DFT results

Q: What does r²SCAN give for Th2NiSi3 (P-6m2)?
A: The volume is 19.8 Å³ per atom.

Q: What does r²SCAN+rVV10 give for AgBr6Cs2Nd (Fm-3m, No. 225)?
A: The formation energy is -1.80 eV per atom.